Calculated properties

rSCAN run on PdAuSn8 in C222, -2.25% biaxial strain in the (001) plane finished: density of states within about 0.2 eV of the Fermi level = 0.349 states/eV per atom